DFT results

Q: What does LAK give for cubic O₂Zr?
A: The calculated band gap is 3.94 eV.
In the lab, it shows a band gap of 5.8 eV (cubic fluorite, indirect).

Q: What does GW (G0W0@PBEsol) give for Ga₃InSSe₃ in P3m1 (at 4.5 GPa)?
A: The calculated smallest direct gap is 1.509 eV.